BiSbSe3 (Cc), -2% biaxial strain in the (100) plane by HSE06@PBE → calculated VBM–CBM gap 1.15 eV
BiPb2TaO6 (Fm-3m, #225) by revPBE → calculated VBM–CBM gap 0.83 eV
TiVC2 (R-3m), -1% biaxial strain in the (11-20) plane by vdW-DF → calculated VBM–CBM gap 0.00 eV
Al2InN3 (I4/mmm, #139) by DFT (PBE) → calculated VBM–CBM gap 1.96 eV
HgAs2O6 (P-31m, #162) by PBE0 → calculated VBM–CBM gap 2.88 eV
SnPtS4 (P-3m1, #164), (0001) biaxial strain, ε = +1% by HSE06 hybrid DFT → calculated VBM–CBM gap 1.12 eV
Ba2AuInCl8 (P4mm), at 1 GPa by PBE+D3(BJ) → calculated VBM–CBM gap 0.00 eV
Sb2STe2 (R3m, #160) by DFT (PBE) → calculated VBM–CBM gap 0.46 eV
ScCd3 (Fm-3m), at 3 GPa by LAK → calculated VBM–CBM gap 0.00 eV
ScInN2 (P4/mmm) by GW (G₀W₀@PBE) → calculated VBM–CBM gap 0.85 eV
AlGaPSb (Pm, #6) by DFT (PBE) → calculated VBM–CBM gap 0.38 eV
Li2PdIn (F-43m, #216), at the lattice parameters of Li2PdAl by DFT (PBEsol) → calculated VBM–CBM gap 0.00 eV